Formula; Space group; Functional; Result
Li3MgBeAl7Sb4Te8; #1; hybrid DFT (HSE06); computed band gap including spin-orbit coupling 1.71 eV
TiGe6NbMoF24; #1; r2SCAN+U+rVV10; "mass density 3.93 g/cm³; formation energy with respect to competing phases 18 meV/atom"